Simulation summary

Calculations on CuAuAl2S4 [I-42m] with DFT-r2SCAN yield a shortest Al–S bond length of 2.28 Å, a shortest Cu–S bond length of 2.30 Å and a shortest Au–S bond length of 2.49 Å.

Calculations on LaCeMn2Sb2O2 [P4mm] with DFT-r2SCAN yield a fully spin-polarised energy range at the top of the valence band of 0.45 eV and a width of the fully spin-polarized energy window above the CBM of 0.03 eV.

With DFT-r2SCAN, we obtain for MgAg5 [R32, #155] an average net Bader charge per Mg atom of 1.56 e and an average net Bader charge per Ag atom of -0.31 e.

With DFT-r2SCAN, we obtain for Ni12CuB5 [Immm, #71] an interband ε_2 at 3 eV of 10 and an interband ε_2 at 5 eV of 6.7.

With DFT-r2SCAN, we obtain for Ca4SiP [I41/amd] a shortest Ca–P bond length of 3.02 Å and a shortest Ca–Si bond length of 3.02 Å.

With DFT-r2SCAN, we obtain for CaAgGa [Imm2, #44] an average Bader volume per Ca atom of 14.6 Å³, an average Bader volume per Ag atom of 26.8 Å³ and an average Bader volume per Ga atom of 24.1 Å³.

With DFT-r2SCAN, we obtain for Gd2O3 [Ia-3] an average net Bader charge per Gd atom of 2.12 e and an average net Bader charge per O atom of -1.42 e.

With r²SCAN+rVV10, we obtain for Na3LiPu2Te6 [C2/m] a ΔH_f of -1.15 eV/atom.

Calculations on La8Ti [I4/mmm, #139] with DFT-r2SCAN yield an electronic DOS at the Fermi energy of 1.26 per eV per atom.

Calculations on Tl2MnU2Se6 [C2/m, #12] with r²SCAN+rVV10 yield a Tl-6s N(E_F) per eV per Tl atom of 0.003, a Tl-6p N(E_F) per eV per Tl atom of 0.012, a Mn-3d N(E_F) per eV per Mn atom of 0.011, a U-6d N(E_F) per eV per U atom of 0.060, a U-5f N(E_F) per eV per U atom of 0.91 and a Se-4p N(E_F) per eV per Se atom of 0.043.

Calculations on Sr2ZrSnO6 [Fm-3m, #225] with DFT-r2SCAN yield a hydrostatic pressure coefficient of the energy gap of 61.6 meV/GPa, a computed volume deformation potential of the band gap a_V of -10.3 eV, a computed logarithmic volume derivative of the minimum direct bandgap of -10.3 eV and a bulk modulus under hydrostatic loading of 168 GPa.

With DFT-r2SCAN, we obtain for OsSi4As4 [P1, #1] an electron effective mass for density of states calculations of 1.4 m₀, a conduction band effective density of states N_c at room temperature of 4e+19 cm⁻³, an energy separation to the next conduction band of 0.20 eV, a hole mass of 1.0 m₀, a m_dh* of 1.0 m₀ and a hole effective density of states (Nv) at room temperature of 2.7e+19 cm⁻³.

Calculations on TiTa2Mo6 [P-31m] with DFT-r2SCAN yield a C11 of 363 GPa, a C12 of 166 GPa, a C13 of 190 GPa, a C33 of 311 GPa, a C44 of 103 GPa and a C15 of -17.9 GPa.

With r²SCAN+U+rVV10, we obtain for K2InTiCl6 [P-1, #2] a ΔH_f of -1.84 eV/atom.

Calculations on Sc5CoPd4 [P4/mmm, #123] with DFT-r2SCAN yield a bare conduction-electron plasma energy E_p of 5.45 eV, a smallest principal Drude plasma energy ħω_p of 4.36 eV, a lowest plasmon excitation energy of 11.02 eV, a localized surface plasmon resonance quality factor −ε_1/ε_2 at 633 nm of 0.41, an α_s (opaque sample) of 40 % and a fraction of daylight transmitted by a 10-nm-thick film of 50 %.

Calculations on the 99Ru Mössbauer parameters of VNiRuAl [F-43m, #216] with DFT-r2SCAN yield a δ_IS (Ru, rel. to Ru metal) of -0.06 mm/s and an eQV_zz(Ru) of 0.00 mm/s.

Calculations on SrNiCmO4 [I4mm] with DFT-HSE06 yield a computed bandgap E_g for a single spin orientation of 3.62 eV.

Calculations on C5H4AgN2O6Re [P21/c] with r²SCAN+rVV10 yield an Ag 4d orbital occupancy per atom of 9.8, a centre of gravity of the occupied Ag 4d states with respect to the top of the valence band of -1.85 eV, a Re 5d orbital occupancy per atom of 3.9, a centre of gravity of the occupied Re 5d states with respect to the top of the valence band of -5.92 eV, a C 2p orbital occupancy per atom of 2.3 and a centre of gravity of the occupied C 2p states with respect to the top of the valence band of -6.24 eV.

With DFT-r2SCAN, we obtain for Na2Cu4S3 [C2/m] an electron effective mass at 19° from [10−1] of 0.32 m₀, an electron effective mass m_e* along the b direction of 0.49 m₀ and an electron effective mass at 7° from [101] of 0.71 m₀.

Calculations on Na2Ni2B12O21 [C2/c, #15] with r²SCAN+U yield a C11 of 88.3 GPa, a C12 of 50.9 GPa, a C13 of 29.1 GPa, a C22 of 96.4 GPa, a C23 of 18.1 GPa and a C33 of 198 GPa.

Calculations on CaAgBiTe3 [P2_1/m, #11] with r²SCAN+rVV10 yield a C11 of 43.6 GPa, a C12 of 23.3 GPa, a C13 of 39.4 GPa, a C22 of 77.1 GPa, a C23 of 31.2 GPa and a C33 of 51.0 GPa.

With r²SCAN+rVV10, we obtain for C22H40N2O4 [P-1, #2] a hole effective mass m_h* at 14° from [010] of 12 m₀.

With DFT-r2SCAN, we obtain for TbPt4In [F-43m, #216] a wavelength at the reflectance minimum of 700 nm and a reflectivity at the dip wavelength of 53 %.

With DFT-r2SCAN, we obtain for Dy2ZrS5 [Pnma] a hole effective mass along c of 0.51 m₀, a hole effective mass along [010] of 0.80 m₀ and a m_h* along a of 0.94 m₀.